Simulation summary

Q: What does MS1 give for a (110)-oriented surface of CuMo (space group P4/mmm, No. 123) (5.4-Å-thick slab)?
A: The E_vac − EF is 4.13 eV.

Q: What does r2SCAN+rVV10 give for a (11-20)-oriented surface of MgNi4P2 (space group R-3m, No. 166) (5.6-Å-thick slab)?
A: The E_vac − EF is 4.66 eV.

Task: estimate the HSE12s result for a (110)-oriented surface of Ta2VW3 (space group P4/mmm, No. 123) (6.7-Å-thick slab).
Answer: E_vac − EF 4.96 eV

Task: estimate the DFT (r2SCAN) result for a (11-20)-oriented surface of Au3CuMg4 (space group R-3m, No. 166) (11.4-Å-thick slab).
Answer: E_vac − EF 4.03 eV

Q: What does DFT (r2SCAN) give for a (001)-oriented surface of CrIr4 (space group I4/m, No. 87) (7.5-Å-thick slab)?
A: The E_vac − EF is 5.23 eV.

Q: What does hybrid DFT (HSE06) give for a (11-20)-oriented surface of LaLuO2 (space group R-3m, No. 166) (8.4-Å-thick slab)?
A: The E_vac − EF is 3.00 eV.

Task: estimate the DFT (PBEsol) result for a thin (010)-oriented layer of Al2Ge2Sr3 (≈7 Å thick, Al → In substitution at the outermost Al sites).
Answer: E_vac − EF 3.30 eV

Task: estimate the DFT (r2SCAN) result for a substitutional Br impurity at the Se site (Br_Se) in a sheet of SSeSnZn (11.1% Br doping) (remark: doubtful).
Answer: E_vac − EF 4.26 eV

Task: estimate the DFT (r2SCAN) result for a (11-20)-oriented surface of C2HfNTi2 (space group P3m1, No. 156) (7.8-Å-thick slab).
Answer: E_vac − EF 3.51 eV

Task: estimate the DFT (r2SCAN) result for a thin (10-10)-oriented layer of B6Nb2Y (t_film ≈ 14 Å, surface ∥ parent {11-20}_hex, Ta replacing the outermost Nb).
Answer: E_vac − EF 5.20 eV

Task: estimate the DFT (LDA) result for a (110)-oriented surface of Pt5Ru3 (space group P4/mmm, No. 123) (5.8-Å-thick slab).
Answer: E_vac − EF 5.53 eV

Q: What does hybrid DFT (HSE06) give for a thin (010)-oriented layer of CuP4 (≈7 Å thick, P → As substitution at the outermost P sites)?
A: The E_vac − EF is 4.88 eV.

Q: What does HSE12s give for the (10-10) surface of Y6RuSb2 (space group P-62m) (14.1 Å film)?
A: The E_vac − EF is 2.95 eV.

Task: estimate the DFT (r2SCAN) result for a substitutional Pb impurity at the Sb site (Pb_Sb) in a sheet of Sb2Te3 (12.5% Pb doping) (remark: doubtful).
Answer: E_vac − EF 5.18 eV

Q: What does optPBE-vdW give for the (100) surface of SrMgGe (space group Pnma) (11.6 Å film)?
A: The E_vac − EF is 4.23 eV.

Task: estimate the DFT (PBEsol) result for a (100)-oriented surface of AuBaSn3 (space group I4mm, No. 107) (10.0-Å-thick slab).
Answer: E_vac − EF 3.77 eV